First-principles data

Crystal, Space group, System, Functional, Remark, Result
Ta2VFe, P4/mmm, -, TASK, doubtful, net magnetic moment 0.1 μB per atom
HfLi2AgAuHg, Pm, 1 + 1 superlattice, HISS, -, calculated band gap 0.0 eV
ordered RbIn0.5Ga0.5AsH, "P3m1, #156", 3 + 3 superlattice, HSE06, -, volume 25 Å³ per atom
SnZr, "Cmcm, #63", -, MACE-MPA-0 (machine-learned potential), -, volume 23 Å³ per atom
SnZrO4, "P-42_1m, #113", 2 + 2 superlattice, SCAN+rVV10, -, mean electron effective mass 0.69 electron masses
Ta2Zr2In2AlGa, P4mm, 1 + 1 superlattice, PET-OMAD-S (machine-learned potential), -, bulk modulus 125 GPa
Zn2HgSeTe2, "C222, #21", -, optB88-vdW, doubtful: it includes the strain energy of another functional's geometry, formation energy -0.3 eV per atom
Ni2AsSe2, -, "isolated sheet, two layers, turned 180°, Se over As", PBEsol+DMFT, -, largest lasting moment of a d shell in the paramagnet 0.071 μB; largest instantaneous moment of a d shell 1.044 μB; mass enhancement of the quasiparticles 1.169